Calculated properties

formula, system, functional, remark, energy of the transition state relative to the gas-phase reactant [eV]
O–O bond breaking (O₂* → 2 O*) on Ir(111) at an acac precoverage of 3.1 per nm², "1.61 nm² cell, acac: acetylacetonate", RPBE//rev-vdW-DF2, the layer has a lower arrangement that the search missed; counts from the reactant's rearranged layer; the search may have missed a lower arrangement of the layer; any barrier to entering the layer is left out, -0.21
CH₃CH₂I(a) → C₂H₅(a) + I(a) on the Mo(110) surface with a preadsorbed fluorine density of 10.7 atoms/nm², 1.12 nm² cell, RPBE//rev-vdW-DF2, "the layer has a lower arrangement that the search missed; the layer rearranges into a higher form than its reference, and a lower one may exist; any barrier to entering the layer is left out; further bonds break past the saddle", 0.31
the reaction HCHO* → HCO* + H* on Ru(0001) precovered with 11.8 O per nm², 1.02 nm² cell, r2SCAN+rVV10//rev-vdW-DF2, "the same calculation in rev-vdW-DF2 missed its lab check on clean surfaces' barriers; the barrier may be too high, as the path starts above the reactants' lowest state; any barrier to entering the layer is left out", -0.15
the reaction Rh(EtCp)(chd)* → Rh(chd)* + (EtCp)* on Rh(100), "chd: 1,3-cyclohexadiene", RPBE//rev-vdW-DF2, "the path may rise further; only an estimate, as no saddle converged", 0.43